Calculated properties

When the 11 non-hydroxyl O atoms (those within 4 Å of the defect) at interstitial H (charge +1; as a hydroxyl; nearest metals Ga at 2.4 Å, Zn at 2.5 Å, Zn at 2.7 Å, Zn at 2.7 Å and Zn at 3.2 Å) in low-density amorphous structure of InGaZnO4 at 4.75 grams per cubic centimetre is calculated with DFT-r2SCAN (remark: not checked against measurements; a learned potential made the glass; without the cell's charged background, about 0.2 eV higher per unit of positive charge), the mean initial-state O 1s binding-energy shift (relative to the same atoms without the defect) is 0.26 eV.
When Lu5Ge3C (space group P63/mcm) (geometry optimized at the r²SCAN level) is calculated with LAK + Boltzmann transport with a constant mean free path (remark: the same calculation in r2SCAN missed its lab check; so anisotropic that a polycrystal's value can lie far from the mean), the apparent carrier density from the size of the mean Hall coefficient at 295 K is 2.95 ×10²² cm⁻³ and the Hall mobility at 295 K per nm of mean free path is 0.767 cm²/(V s).
We ran scalar-relativistic r2SCAN on a two-atom system of uncharged As and Hg in free space (putative electronic ground state) and found that its highest occupied orbital energy (2.4 Å apart) is -4.80 eV, its highest occupied orbital energy (2.6 Å apart) is -5.03 eV and its highest occupied orbital energy (2.8 Å apart) is -5.25 eV.
When the reaction [C2H5O]* + MoCl5 → Cl* + [C2H5O]MoCl4 at a full inhibitor layer of ethanol (bound by EtOH + OH* → C2H5O* + H2O; 3.4 per nm²) on amorphous MoO3 with 4.1 OH per nm² (a model of molybdenum's native oxide) (1.46 nm² cell) is calculated with r2SCAN+rVV10 (remark: not checked against measurements; in the adsorbed product the ligand only bridges to the surface; one patch of a glass that a learned potential made), the reaction energy (from the separated reactants to the adsorbed products) is -1.07 eV.
We ran rev-vdW-DF2 on Al(CH3CH(CH2)CH3)Cl* → Al(CH3CH(CH2)CH3)* + Cl* on the Al/Ni-terminated NiAl(110) surface (remark: this method puts whole depositions too far uphill) and found that its reaction energy (each species adsorbed separately) is 0.43 eV.
When nitrogen adatom layer on the silicon-terminated Mo5Si3(110) surface (1.01 nm² of surface per periodic cell) is calculated with harmonic free energies on RPBE//rev-vdW-DF2 (remark: not checked against measurements; rough, and ignores reactions), the equilibrium coverage (200 °C, under 10 Pa of N2) is 0.0 per nm², the equilibrium coverage (300 °C, under 10 Pa of N2) is 0.0 per nm² and the equilibrium coverage (400 °C, under 10 Pa of N2) is 0.0 per nm².
We ran r2SCAN+rVV10 on a free-standing (010) film of 5 cation layers cut from θ (C2/m) Al2O3 (indexed on a 11.8 × 2.9 × 5.6 Å cell, bare) (remark: not checked against measurements; it may have no barrier to the lower form; only metastable) and found that its spacing between cation layers 1 and 2 (counted from the face with the higher vacuum level) is 1.604 Å, its spacing between cation layers 2 and 3 (counted from the face with the higher vacuum level) is 1.336 Å, its spacing between cation layers 3 and 4 (counted from the face with the higher vacuum level) is 1.658 Å and its spacing between cation layers 4 and 5 (counted from the face with the higher vacuum level) is 1.056 Å.
We ran DFT-r2SCAN on B migration by the interstitial mechanism in Rh (space group Fm-3m) (at the highest saddle for diffusion in three dimensions, B next to 4 Rh) and found that its shortest B-Rh distance is 1.89 Å, its distance of B from the nearest ideal Rh site is 1.60 Å and its length of B's hop is 1.64 Å.
When the point defect Pt(Si) in low quartz (SiO2) (charge +1, spin 1/2, about C2 symmetry, nucleus: Si with 4 O at 1.59 to 1.68 Å, 3.15 Å from the atom with the most spin, mean of 2 alike) is calculated with DD-PBE0 on HSE06 geometries (remark: the ground state is unsure), the net spin on the atom (in its Voronoi cell) is -0.002 electrons.
When Mg in place of one Al atom 2.5 Å below the Al/Sc-terminated Al3Sc(111) surface is calculated with rev-vdW-DF2 (remark: this method missed its lab check on pure metals), the substitution energy (Mg taken from solid Mg, Al returned to solid Al) is 0.65 eV and the segregation energy (from the like site 4.9 Å deep, negative if this site is favored) is 0.07 eV.
We ran r2SCAN+rVV10//rev-vdW-DF2 on MoO2(HCl)NCl* on the Mo/N-terminated β-Mo2N(001) surface (remark: the same calculation in rev-vdW-DF2 missed its lab check; some starts fell apart, so it may be short-lived) and found that its formation energy (against Mo(s), HCl(g), NH3(g), H2O(g) and H2(g)) is -4.39 eV.
When the gas-phase dissociative ionization e⁻ + AlCl2(NEt2) → AlCl2⁺ + NEt2 + 2 e⁻ is calculated with ωB97M-V//ωB97X-D3(BJ) (remark: not checked against measurements), the thermochemical threshold energy at 0 K is 11.74 eV.
We ran HSE06 (partly with r2SCAN force constants) + T-matrix and Boltzmann transport on C on Si's site in diamond cubic Si (space group Fd-3m) (neutral) (remark: the same calculation in r2SCAN missed its lab check) and found that its threshold defect concentration (lowering the lattice thermal conductivity at 300 K by 10%) is 2.1e+19 cm⁻³ and its threshold defect concentration (lowering the lattice thermal conductivity at 300 K by 50%) is 4.9e+20 cm⁻³.
When the gas-phase dissociative electron attachment e⁻ + PdOBr → PdBr + O⁻ is calculated with CCSD(T)//ωB97X-D3(BJ) (remark: not checked against measurements), the thermochemical threshold energy at 0 K is 1.13 eV.
We ran scalar-relativistic LDA on a two-atom system of uncharged Lu and Tl in free space (lowest electronic state found, relative to the separated-atom limit) (remark: not checked against measurements) and found that its interaction energy (1 Å apart) is 315.3 eV and its interaction energy (1.1 Å apart) is 199.9 eV.
We ran HSE06 ΔSCF on an O atom (bonded to 2 Si at 1.61 to 1.62 Å with an angle of 157°; 4.7 Å into the amorphous SiO2 from the interface) in a stack of Si0.75Ge0.25(001)/SiO2 heterostructure with the Si0.75Ge0.25 epitaxially strained to Si (remark: atoms' shifts narrowly missed their lab check; one small model of the interface; the alloy is an ordered stand-in) and found that its core-level O 1s binding-energy shift (relative to the mean line inside the amorphous SiO2) is 0.14 eV.
When a stack of orthorhombic HfO2(100) on amorphous SiO2 (interface index 1) is calculated with TASK (remark: one small model of the interface; the same calculation in HSE06 missed its lab check), the valence band offset (VBM of orthorhombic HfO2 less that of amorphous SiO2) is 0.56 eV and the conduction band offset (CBM of amorphous SiO2 less that of orthorhombic HfO2) is 2.14 eV.
We ran r2SCAN+rVV10//rev-vdW-DF2 on the surface reaction SiBr2CH3_ads → CH3_ads + SiBr2_ads on Mo3Si(110), Si termination (remark: the same calculation in rev-vdW-DF2 missed its lab check) and found that its activation barrier from the adsorbed reactant is 1.28 eV.
We ran RPBE ΔSCF on r2SCAN+rVV10 geometries on a C atom (bonded to 3 H and Si; one of 3 alike) of intact adsorbed SiMe3(OMe) on bare CoSi2(111), ending in a Si-Co-Si trilayer (coverage 0.91 per nm²) (remark: its lab check passed, but had no case like this; the hole is probably overscreened in this small cell) and found that its core-level C 1s binding energy (from the Fermi level, calibrated to one measured line) is 284.48 eV.
When the reaction C4H10O3P* + H2 → BuPO3H2 + H* at a full inhibitor layer of butylphosphonic acid (bound by BuPO3H2 → PC4H10O3* + ½ H2; 5.7 per nm²) on Ru(0001) (clean surface) (cell footprint 1.57 nm²) is calculated with RPBE//r2SCAN+rVV10 (remark: r2SCAN+rVV10 missed its lab check on layers' densities and losses; includes a rearrangement of the surface), the activation barrier (from the adsorbed state) is 1.71 eV.
We ran transition-state theory on HSE06-D3(BJ)//r2SCAN+rVV10 (no better than guessing on published processes) on the initial uptake of MoO2Cl2 after the inhibitor butanethiol (100 Pa; a layer with a one-molecule gap in each cell wherever it stays) on a-WO3 (4.1 OH/nm², model of W native oxide) vs. a-HfO2 (6.7 OH/nm²) (partial pressure of the precursor: 10 Pa) (remark: r2SCAN+rVV10 missed its lab check on sticking probabilities; first steps on ideal surfaces, not a film's selectivity; one patch of a glass that a learned potential made; the limits are for a further step that takes 1 s or no time; this approach missed its lab check on selectivity; uptake on oxidised W is rough) and found that its lower limit of log10 of the uptake rate on oxidised W over that on HfO2 (250 °C) is -1.9, its lower limit of log10 of the uptake rate on oxidised W over that on HfO2 (400 °C) is -2.5, its upper limit of log10 of the uptake rate on oxidised W over that on HfO2 (250 °C) is -0.1 and its upper limit of log10 of the uptake rate on oxidised W over that on HfO2 (400 °C) is -0.6.
We ran DFT-r2SCAN on substitutional copper on an tungsten site in a-WSi2 (mean value over the sites sampled) (remark: not checked against measurements; a learned potential made the glass; some hops differ from the host atom's; sites were chosen for an easy hop of the host's atom) and found that its binding energy to a neighbouring W vacancy (positive if they attract) is 0.34 eV and its activation energy of the vacancy hop relative to W's own (barrier difference less binding) is -1.72 eV.
When Y,Si-codoped m-HfO2 (P21/c), 12.5% Y and 6.25% Si per cation site, compensating V_O on 3.12% of O sites (zero external stress, random alloy modelled by one Hf26Y4Si2O62 SQS) is calculated with DFT-HSE06 (remark: not checked against measurements), the shortest edge of the pseudocubic cell is 5.185 Å, the middle edge of the pseudocubic cell is 5.221 Å and the longest edge of the pseudocubic cell is 5.311 Å.
We ran HSE06 on r2SCAN+rVV10 geometries on t-phase HfO2 (P42/nmc) with 18.8% Sb (cation-site basis) and 4.69% compensating O vacancies (O-site basis) (zero external stress, random alloy modelled by one Hf26Sb6O61 SQS) (remark: not checked against measurements; the tetragonal cell is distorted, and is tetragonal only on average) and found that its highest filled level relative to the polar Pca21 phase's (aligned at the anions) is -0.19 eV and its lowest empty level relative to the polar Pca21 phase's (aligned at the anions) is 0.61 eV.
When an O atom (bonded to 1 In and 2 Zn at 1.97 to 2.05 Å) in amorphous In-Zn-O with In:Zn = 1:2 (non-defective cell, melt-quench realization 2) is calculated with LAK on r2SCAN geometries (remark: such values missed their lab check; a learned potential made the glass; the sign means little, as η is near 1), the quadrupole coupling C_Q of ¹⁷O is 3.07 MHz.
We ran r2SCAN with spin–orbit coupling + Boltzmann transport with a constant mean free path on B2 PdCu (space group Pm-3m) (r2SCAN structure) (remark: not checked against measurements) and found that its transverse orbital magnetoresistance Δρ/ρ (averaged over three axes, with field times mean free path at 100 T nm) is 1.1 %, its transverse orbital magnetoresistance Δρ/ρ (averaged over three axes, with field times mean free path at 1000 T nm) is 24 %, its longitudinal orbital magnetoresistance Δρ/ρ (averaged over three axes, with field times mean free path at 100 T nm) is 0.44 % and its longitudinal orbital magnetoresistance Δρ/ρ (averaged over three axes, with field times mean free path at 1000 T nm) is 6.4 %.
We ran transition-state theory on ωB97M(2)//PBE0-D3(BJ) on the gas-phase reaction SbH2(SMe) → SbH + MeSH (remark: not checked against measurements; the products need a change of spin) and found that its log10 of the high-pressure rate constant in s⁻¹ (200 °C) is -4.1, its log10 of the high-pressure rate constant in s⁻¹ (300 °C) is -1.1 and its log10 of the high-pressure rate constant in s⁻¹ (400 °C) is 1.1.
We ran LC-ωPBE-D3(BJ)/SMD//B3LYP-D4 on the aqueous cleavage of the Si-N bond of Si(NH2)2F-NHSiH3 (a cluster model of silicon nitride) by water (helped by NH3) (3 further explicit waters, etchant at 1 mol/L, associative path) (remark: this method missed its lab check; probably overstates the barrier, as another protonated group would leave first; another path, with a much lower barrier, may be taken instead; ωB97M-V's Si-N barriers are far below those from measured etch rates) and found that its Gibbs energy barrier at 25 °C (largest rise from the reactants or any minimum reached first) is 49.8 kJ/mol and its log10 of the Eyring rate per bond in s⁻¹ (25 °C, 1 mol/L of etchant) is 4.1.
When the point defect Cl(As) in GaAs (charge-neutral defect, Cl displaced from the lattice site after relaxation) is calculated with r2SCAN + T-matrix (remark: not checked against measurements; rough, as an atom is too loosely held to be harmonic), the resonant phonon-scattering frequency is 1.1 THz.
When gaseous TaCl4(dmp)⁺ (doublet, cation of: tetrachloro(3-dimethylaminopropyl)tantalum) is calculated with ωB97X-D3(BJ) (remark: the ion is at best metastable), the shortest Ta-Cl distance (center to ligand) is 2.230 Å, the longest Ta-Cl distance (center to ligand) is 2.293 Å, the Ta-C distance (center to ligand) is 2.692 Å, the Ta-N distance is 2.349 Å, the smallest C-Ta-Cl angle is 77 degrees and the largest C-Ta-Cl angle is 168 degrees.
When the gas-phase protolysis MoO2Cl2 + (CH3)3CNH2 → MoO2((CH3)3CNH)Cl + HCl is calculated with PW6B95-D3(BJ)//ωB97X-D3(BJ) (remark: the same calculation in ωB97M-V missed its lab check on transition metals' reaction enthalpies), the reaction enthalpy at 298 K is 14.8 kJ/mol.
When a suspended 1.52 nm diameter [110]-oriented nanowire of RuAl (space group Pm-3m) (Al29Ru29 per period, 58 atoms in total) is calculated with RPBE on rescaled r2SCAN geometries (remark: this method missed its lab check on elements' work functions), the work function is 4.22 eV.